Simulation summary

Calculations on an antimony dopant on a selenium site (site 8 of 9) in Nb4MoSSe9 in R3m (3.7% Sb doping) with r2SCAN+D3(BJ) (remark: doubtful) yield a net spin moment of the cell of 8.41 μB. With DFT-HSE06, we obtain for a gold dopant on a boron site in chalcopyrite CuBS2 (site fraction 1/8) (remark: doubtful) a net spin moment of the cell of 0.001 μB.